Computed values

(001)-oriented anatase TiO₂ after surface hydroxylation (4.7 × 10¹⁴ terminal OH groups/cm²), O atom (in ClHOTi; bonded to H and Ti; accepting an H bond from O, donating an H bond to O) of the adsorbed product of the step (O)2TiCl2* + H2O → (O)2TiCl(OH)* + HCl (earlier: TiCl4 binds at O-H and loses Cl as HCl, then the grafted group loses Cl as HCl to another O-H), adsorbed at a surface density of 0.78 × 10¹⁴ per cm² by PBEsol ΔSCF on r2SCAN+rVV10 geometries (remark: not checked against measurements; the real surface's full reconstruction is left out; the product may have lower forms) -> O 1s XPS peak shift in binding energy, referenced to O with 2 bonded H neighbours in H₂O vapour -3.06 eV
clean Ta(110), O atom (bonded to C, and to 3 Ta of the surface) of intact adsorbed acetylacetone (enol), adsorbed at a surface density of 0.81 × 10¹⁴ per cm² by PBEsol ΔSCF on r2SCAN+rVV10 geometries (remark: not checked against measurements) -> core-level O 1s binding-energy shift (relative to O bonded to C in gaseous Hacac, after adding the adsorbate-free surface's work function) -0.28 eV
gallium zinc oxide (amorphous, 1 Ga per 5 Zn), O atom (neighbours Ga at 1.90 Å (which has 4 O), Ga at 2.02 Å (5 O), Zn at 2.06 Å (4 O), Zn at 2.12 Å (4 O); 3.36 Å from the defect) at an O vacancy (charge +2; the missing O was bonded to 1 Ga and 2 Zn; nearest metals Zn at 1.8 Å, Zn at 1.8 Å, Ga at 2.9 Å, Zn at 3.1 Å and Zn at 3.5 Å) by LAK ΔSCF on r2SCAN geometries (remark: not checked against measurements; a learned potential made the glass; without the cell's charged background, about 0.2 eV higher per unit of positive charge) -> ΔBE(O 1s) relative to the O mean in the defect-free film 0.55 eV
clean Cu(110), O atom (in C6H5CoO; bonded to C) of the adsorbed product of the step CoCp(CO)2 → Co(C5H5)(CO)* + CO*, adsorbed at a surface density of 0.93 × 10¹⁴ per cm² by RPBE ΔSCF on r2SCAN+rVV10 geometries (remark: not checked against measurements; the product may have lower forms) -> E_B(O 1s) plus adsorbate-free surface work function, minus E_B of O bonded to C in gaseous CoCp(CO)2 -3.40 eV
baddeleyite (ZrO₂), (Ta_{Zr} + La_{Zr}) complex, charge 0, atom: O with 1 Ta at 1.94 Å, 1 Zr at 2.12 Å and 1 La at 2.45 Å, 1.9 Å from the defect by HSE06 ΔSCF on r2SCAN geometries (remark: such values missed their lab check) -> oxygen 1s core-electron binding energy minus its value at the same site in the defect-free lattice 0.09 eV, O 1s core-level binding energy shift relative to the average over O sites in the perfect crystal -0.16 eV
amorphous In-Ga-Zn-O (In:Ga:Zn = 2:3:1), O atom (of a hydroxyl; neighbours Ga at 1.87 Å (which has 4 O), In at 2.26 Å (5 O), In at 2.45 Å (5 O); H at 1.032 Å; 1.03 Å from the defect) at interstitial H (charge -1; as a hydroxyl; nearest metals Ga at 2.3 Å, Ga at 2.4 Å, In at 2.7 Å, In at 2.8 Å and In at 3.0 Å) by LAK ΔSCF on r2SCAN geometries (remark: a learned potential made the glass; metals trap two of the electrons, and in HSE06 such forms are almost never as stable as charge +1; includes a lasting rearrangement of the glass; without the cell's charged background, about 0.2 eV higher per unit of positive charge) -> ΔBE(O 1s) relative to the O mean in the defect-free film 1.44 eV
indium zinc oxide (amorphous, 2 In per 1 Zn), O atom (neighbours Zn at 2.02 Å (which has 4 O), In at 2.17 Å (5 O), In at 2.20 Å (5 O), In at 2.43 Å (6 O)), non-defective cell, melt-quench realization 4 by LAK ΔSCF on r2SCAN geometries (remark: not checked against measurements; a learned potential made the glass) -> ΔBE(O 1s) relative to the O mean in the defect-free film -0.34 eV
hydroxylated monoclinic HfO2(-111), with 2.3 terminal OH, 2.3 bridging OH and 2.3 H2O per nm², O atom (bonded to H and C; donating an H bond to O) of intact adsorbed acetic acid, coverage 0.76 per nm² by r2SCAN ΔSCF on r2SCAN+rVV10 geometries (remark: not checked against measurements; at best metastable, as a reacted form is lower) -> BE(O 1s) − BE(O 1s of O bonded to H and C in gaseous AcOH) -2.06 eV, initial-state contribution to the O 1s core-level shift relative to O bonded to H and C in gaseous AcOH -0.18 eV, final-state term of the O 1s core-level binding energy shift relative to the free AcOH molecule, O bonded to H and C -1.88 eV